DFT results

At the optB88-vdW level, HfTi2GeC4 (P3m1, #156) shows an effective mass of electrons of 0.49 m_0.

At the r2SCAN+SOC level, NaYIn2Cl6 (R3) shows an effective mass of electrons of 0.88 m_0.

At the r2SCAN meta-GGA level, Ba4Se2STe (Pmmm) (remark: doubtful) shows an effective mass of electrons of 0.42 m_0.

At the DFT (PBEsol) level, Ag3TaSSe3 (R3m) shows an effective mass of electrons of 0.44 m_0.